Simulation summary

trigonal Te in P3221 (+1.6% biaxial strain in the (0001) plane) was studied in rev-vdW-DF2, where its strain energy E_s equals 1.678 meV atom⁻¹ and its average in-plane stress (tensile positive) equals 0.505 GPa.

ScSbSeTe2 in R3m (under biaxial strain of -2% in the (0001) plane) was studied in DFT (LDA), where its strain energy E_s equals 6.675 meV atom⁻¹ and its average in-plane stress (tensile positive) equals -1.976 GPa.

Within DFT (PBEsol), Pb2TeSeO6 in Pm (uniaxial strain ∥ [010]: -3%) is found to have a strain energy E_s of 3.503 meV atom⁻¹ and a uniaxial stress (tension positive) of -2.205 GPa.

Within GFN1-xTB (tight binding), Al4P2AsSb in Cm (-3% uniaxial strain along [010]) is found to have a strain energy E_s of 6.010 meV atom⁻¹ and a uniaxial stress (tension positive) of -2.978 GPa.

MnFe2Co2Ni7 in Amm2 (-1.2% biaxial strain in the (001) plane) was studied in MEAM (force field), where its strain energy E_s equals 3.504 meV atom⁻¹ and its average in-plane stress (tensile positive) equals -4.182 GPa.

rutile GeO2 in P42/mnm (+0.5% biaxial strain in the (001) plane) was studied in DFT (r2SCAN), where its strain energy E_s equals 0.551 meV atom⁻¹ and its average in-plane stress (tensile positive) equals 2.013 GPa.

Cs2PbO3 in Cmcm (under biaxial strain of +1% in the (001) plane) was studied in DFT (PBEsol), where its strain energy E_s equals 0.932 meV atom⁻¹ and its average in-plane stress (tensile positive) equals 0.833 GPa.

Within DFT (PBE), In2AlP3 in P3m1 (under biaxial strain of -1% in the (11-20) plane) is found to have a strain energy E_s of 2.102 meV atom⁻¹ and an average in-plane stress (tensile positive) of -1.370 GPa.

Within DFT (LDA), zinc-blende AlP in F-43m (-4.5% uniaxial strain along [110]) is found to have a strain energy E_s of 17.86 meV atom⁻¹ and a uniaxial stress (tension positive) of -6.460 GPa.

Within PET-OMat-S+D3(BJ) (machine-learned potential), cubic Si3N4 (under biaxial strain of +1.2% in the (001) plane) is found to have a strain energy E_s of 4.399 meV atom⁻¹ and an average in-plane stress (tensile positive) of 6.951 GPa.

Within Stillinger-Weber (force field), a two-dimensional (2D) nanosheet of WSeTe (in-plane ε_xx = ε_yy = +0.8%) is found to have a strain energy E_s of 1.677 meV atom⁻¹ and an avg. in-plane σ_2D (tension > 0) of 0.980 N/m.

Within PBE+D3, AlN in Fm-3m (+2% uniaxial strain along [111]) is found to have a strain energy E_s of 6.711 meV atom⁻¹ and a uniaxial stress (tension positive) of 13.25 GPa.

NbAsO5 in P4/nmm (ε = +2% along [110], all other strain components zero) was studied in MACE-MPA-0+D3(BJ) (machine-learned potential), where its strain energy E_s equals 3.177 meV atom⁻¹ and its uniaxial stress (tension positive) equals 3.734 GPa.

BaAu2PbO4 in C2/m (-0.75% biaxial strain in the (001) plane) was studied in MACE-MPA-0 (machine-learned potential), where its strain energy E_s equals 0.425 meV atom⁻¹ and its average in-plane stress (tensile positive) equals -0.458 GPa.

fluorite CdF2 (+2.4% biaxial (111) strain at constant perpendicular cell length) was studied in PBE+D3, where its strain energy E_s equals 9.805 meV atom⁻¹ and its average in-plane stress (tensile positive) equals 4.487 GPa.

Within PET-OMAD-S+D3(BJ) (machine-learned potential), Ge2SiN4 in Pm (uniaxial strain ∥ [010]: -2%) is found to have a strain energy E_s of 5.798 meV atom⁻¹ and a uniaxial stress (tension positive) of -8.138 GPa.